The etch step (*N)2(*NH)SiCl + H2O(g) → (*N)(*NH)SiCl(OH) + *NH (H2O breaking the Si-N back bond (to *N)) on Cl/NH-terminated β-Si<sub>3</sub>N<sub>4</sub>(0001) (6.0 Cl/nm², 6.0 NH/nm²) (1.50 nm² slab model) was studied in transition-state theory on RPBE//r2SCAN+rVV10 (remark: r2SCAN+rVV10 missed its lab check on barriers), where its base-10 logarithm of the reaction rate in s⁻¹ per unoccupied site, starting from the gaseous reactant at 1 Torr and 25 °C equals -45.6, its base-10 logarithm of the reaction rate in s⁻¹ per unoccupied site, starting from the gaseous reactant at 1 Torr and 250 °C equals -25.3 and its base-10 logarithm of the reaction rate in s⁻¹ per unoccupied site, starting from the gaseous reactant at 1 Torr and 600 °C equals -14.3.
Within transition-state theory on r2SCAN+rVV10, the reaction O-H* + VCl4 → O-VCl3* + HCl (first ligand exchange) on α-cristobalite SiO2(101) with 4.9 single silanols per nm² (1.63 nm² cell) (remark: this method missed its lab check on barriers) is found to have a log₁₀ of the rate of crossing the barrier from the gas, per free site, in s⁻¹, at p = 1 Torr and T = 100 °C of 0.6, a log₁₀ of the rate of crossing the barrier from the gas, per free site, in s⁻¹, at p = 1 Torr and T = 200 °C of 0.4, a log₁₀ of the rate of crossing the barrier from the gas, per free site, in s⁻¹, at p = 1 Torr and T = 300 °C of 0.4, a log₁₀ of the rate of crossing the barrier from the gas, per free site, in s⁻¹, at p = 1 Torr and T = 400 °C of 0.3, a log10 of the rate constant in s⁻¹ from the adsorbed state at 100 °C of 5.3 and a log10 of the rate constant in s⁻¹ from the adsorbed state at 200 °C of 6.8.
Within transition-state theory on ωB97M-V//r2SCAN+rVV10, the etch step CF3I(g) → CF3 (on 1 In) + I (on 1 As) (CF3I breaking its C-I bond) on clean InAs(110) (A = 1.57 nm² per surface cell) (remark: not checked against measurements) is found to have a log10 of the rate per vacant site in s⁻¹ for barrier crossing from the gas phase, 1 Torr and 25 °C of -11.2, a log10 of the rate per vacant site in s⁻¹ for barrier crossing from the gas phase, 1 Torr and 250 °C of -5.7, a log10 of the rate per vacant site in s⁻¹ for barrier crossing from the gas phase, 1 Torr and 600 °C of -2.6, a log10 of the rate constant (s⁻¹) from the adsorbed state at 25 °C of -8.5, a log10 of the rate constant (s⁻¹) from the adsorbed state at 250 °C of 0.6 and a log10 of the rate constant (s⁻¹) from the adsorbed state at 600 °C of 5.4.
The etch step (*Ge)3Ge(CH3) + HF(g) → (*Ge)2GeF(CH3) + *GeH (HF breaking the Ge-Ge back bond) on Ge(111), with one H on each top Ge atom (1.25 nm² cell) was studied in transition-state theory on ωB97M-V//r2SCAN+rVV10 (remark: r2SCAN+rVV10 missed its lab check on barriers), where its log10 of the rate per vacant site in s⁻¹ for barrier crossing from the gas phase, 1 Torr and 25 °C equals -31.4, its log10 of the rate per vacant site in s⁻¹ for barrier crossing from the gas phase, 1 Torr and 250 °C equals -16.7, its log10 of the rate per vacant site in s⁻¹ for barrier crossing from the gas phase, 1 Torr and 600 °C equals -8.9 and its log10 of the rate constant (s⁻¹) from the adsorbed state at 25 °C equals -24.1.
The etch step CHF3(g) → CF2 (on 2 Si) + F (on 1 Si) + H (on 1 Si), with the surface's Si-Si parted (CHF3 breaking its C-F bond) on adsorbate-free Si(111) 2×2 reconstruction with adatoms and rest atoms (A = 1.54 nm² per surface cell) was studied in transition-state theory on rev-vdW-DF2//r2SCAN+rVV10 (remark: not checked against measurements), where its log10 of the rate per vacant site in s⁻¹ for barrier crossing from the gas phase, 1 Torr and 25 °C equals -9.9, its log10 of the rate per vacant site in s⁻¹ for barrier crossing from the gas phase, 1 Torr and 250 °C equals -4.7, its log10 of the rate per vacant site in s⁻¹ for barrier crossing from the gas phase, 1 Torr and 600 °C equals -1.7, its log10 of the rate constant (s⁻¹) from the adsorbed state at 25 °C equals -3.5, its log10 of the rate constant (s⁻¹) from the adsorbed state at 250 °C equals 3.1 and its log10 of the rate constant (s⁻¹) from the adsorbed state at 600 °C equals 6.6.
Within transition-state theory on rev-vdW-DF2//r2SCAN+rVV10, the ligand transfer F* + HCl → Cl* + HF, which hands Cl to a top Hf atom (originally bonded to 6 F) on amorphous HfOF2 (1.39 nm² cell) (remark: r2SCAN+rVV10 missed its lab check on barriers; one site of one small amorphous model; the barrier may be largely the molecule's release from another site; the products lie above the transition state) is found to have a log10 of the rate per vacant site in s⁻¹ for barrier crossing from the gas phase, 1 Torr and 150 °C of 0.5, a log10 of the rate per vacant site in s⁻¹ for barrier crossing from the gas phase, 1 Torr and 250 °C of 0.8, a log10 of the rate per vacant site in s⁻¹ for barrier crossing from the gas phase, 1 Torr and 350 °C of 1.1, a log10 of the rate constant (s⁻¹) from the adsorbed state at 150 °C of 5.5, a log10 of the rate constant (s⁻¹) from the adsorbed state at 250 °C of 6.9 and a log10 of the rate constant (s⁻¹) from the adsorbed state at 350 °C of 7.8.
Within transition-state theory on rev-vdW-DF2//r2SCAN+rVV10, the etch step *NH + HI(g) → I (on 1 Ga) + *NH-H (HI splitting its H-I bond) on GaN(10-10), with one F on each top Ga and one H on each top N (0.99 nm² cell) (remark: not checked against measurements) is found to have a base-10 logarithm of the reaction rate in s⁻¹ per unoccupied site, starting from the gaseous reactant at 1 Torr and 25 °C of -23.5, a base-10 logarithm of the reaction rate in s⁻¹ per unoccupied site, starting from the gaseous reactant at 1 Torr and 250 °C of -12.5, a base-10 logarithm of the reaction rate in s⁻¹ per unoccupied site, starting from the gaseous reactant at 1 Torr and 600 °C of -6.4, a log10 of the rate constant in s⁻¹ for reaction from the adsorbed state at 25 °C of -20.4, a log10 of the rate constant in s⁻¹ for reaction from the adsorbed state at 250 °C of -6.6 and a log10 of the rate constant in s⁻¹ for reaction from the adsorbed state at 600 °C of 0.7.
Within transition-state theory on RPBE//r2SCAN+rVV10, the etch step CHF3(g) → CHF2 (on 1 Ag) + F (on 3 Ag) (CHF3 breaking its C-F bond) on bare Ag(111) (1.15 nm² cell) (remark: not checked against measurements) is found to have a log10 of the rate per vacant site in s⁻¹ for barrier crossing from the gas phase, 1 Torr and 25 °C of -33.5, a log10 of the rate per vacant site in s⁻¹ for barrier crossing from the gas phase, 1 Torr and 250 °C of -17.4 and a log10 of the rate per vacant site in s⁻¹ for barrier crossing from the gas phase, 1 Torr and 600 °C of -8.6.
Within transition-state theory on HSE06-D3(BJ)//r2SCAN+rVV10, the etch step *AlCl + HCl(g) → *AlCl-Cl + H (on 1 O) (HCl splitting its H-Cl bond) on chlorinated (0001) surface of α-Al<sub>2</sub>O<sub>3</sub> bearing 5.1 terminal chlorine atoms and 5.1 bridging OH groups per square nanometer (1.37 nm² slab model) (remark: not checked against measurements; a lower path may exist) is found to have a base-10 logarithm of the reaction rate in s⁻¹ per unoccupied site, starting from the gaseous reactant at 1 Torr and 25 °C of -7.0, a base-10 logarithm of the reaction rate in s⁻¹ per unoccupied site, starting from the gaseous reactant at 1 Torr and 250 °C of -3.1, a base-10 logarithm of the reaction rate in s⁻¹ per unoccupied site, starting from the gaseous reactant at 1 Torr and 600 °C of -1.0, a log10 of the rate constant in s⁻¹ for reaction from the adsorbed state at 25 °C of 0.1 and a log10 of the rate constant in s⁻¹ for reaction from the adsorbed state at 250 °C of 5.1.
The etch step HF(g) → F (on 1 In) + H (on 1 O) (HF splitting its H-F bond, starting over In and O) on fluorinated bixbyite In2O3(111), with 10.1 F per nm² (1.78 nm² cell) was studied in transition-state theory on RPBE//r2SCAN+rVV10 (remark: not checked against measurements; a higher saddle may lie on the way; the surface has many forms, and lower ones may exist), where its log10 of the rate per vacant site in s⁻¹ for barrier crossing from the gas phase, 1 Torr and 600 °C equals 2.0, its log10 of the rate constant (s⁻¹) from the adsorbed state at 25 °C equals 1.9, its log10 of the rate constant (s⁻¹) from the adsorbed state at 250 °C equals 6.7 and its log10 of the rate constant (s⁻¹) from the adsorbed state at 600 °C equals 9.2.
The etch step *Ga + *AsH2 + HCl(g) → *Ga-Cl + AsH3(g) (HCl turning AsH2 into AsH3; once the site has reacted with 2 HCl) on bare GaAs(110) (1.35 nm² cell) was studied in transition-state theory on rev-vdW-DF2//r2SCAN+rVV10 (remark: not checked against measurements; a lower path may exist; the products lie above the transition state), where its base-10 logarithm of the reaction rate in s⁻¹ per unoccupied site, starting from the gaseous reactant at 1 Torr and 25 °C equals 0.7, its base-10 logarithm of the reaction rate in s⁻¹ per unoccupied site, starting from the gaseous reactant at 1 Torr and 250 °C equals 1.7, its base-10 logarithm of the reaction rate in s⁻¹ per unoccupied site, starting from the gaseous reactant at 1 Torr and 600 °C equals 2.4, its log10 of the rate constant in s⁻¹ for reaction from the adsorbed state at 25 °C equals 2.8, its log10 of the rate constant in s⁻¹ for reaction from the adsorbed state at 250 °C equals 7.1 and its log10 of the rate constant in s⁻¹ for reaction from the adsorbed state at 600 °C equals 9.5.
The reaction SiH2Cl2(g) + Cl* → H* + SiHCl3(g) (exchange with a surface group; the two bonds swap partners) at a surface Sn atom next to Ge on Cl/Ge(001)-(2×1) (lateral cell area of 2.56 nm²) was studied in transition-state theory on ωB97M-V//r2SCAN+rVV10 with a CCSD(T) cluster correction (remark: not checked against measurements), where its log₁₀ of the rate of crossing the barrier from the gas, per free site, in s⁻¹, at p = 1 Torr and T = 300 °C equals -9.9, its log₁₀ of the rate of crossing the barrier from the gas, per free site, in s⁻¹, at p = 1 Torr and T = 400 °C equals -8.3, its log₁₀ of the rate of crossing the barrier from the gas, per free site, in s⁻¹, at p = 1 Torr and T = 500 °C equals -7.0, its log10 of the rate constant in s⁻¹ from the adsorbed state at 300 °C equals -0.8, its log10 of the rate constant in s⁻¹ from the adsorbed state at 400 °C equals 1.1 and its log10 of the rate constant in s⁻¹ from the adsorbed state at 500 °C equals 2.5.